Calculated properties

gallium arsenide, (V_As + Hᵢ) complex, charge -1, spin 1/2, about C1 symmetry, nucleus: As with 4 Ga at 2.44 to 2.49 Å, 2.49 Å from the atom with the most spin
functional: DD-PBE0 on HSE06 geometries
remark: this charge is never the stable one
⁷⁵As nuclear quadrupole coupling constant: -21.4 MHz
net spin within the atom's Voronoi cell: 0.076 electrons

α-quartz SiO2 (P3221), As on Si's site next to As on Si's site, charge +1, spin 1/2, about C1 symmetry, nucleus: As with 4 O at 1.71 to 2.00 Å, part of the defect and with the most spin
functional: HSE06
remark: this charge is never the stable one
⁷⁵As nuclear quadrupole coupling constant: -100 MHz
nuclear quadrupole coupling asymmetry η: 0.17
net spin within the atom's Voronoi cell: 0.378 electrons
integrated s spin density inside the atomic PAW sphere: 0.177 electrons
l = 1 component of the spin population in the atom's PAW sphere: 0.095 electrons
d contribution to the site's PAW-sphere spin magnetisation: 0.008 electrons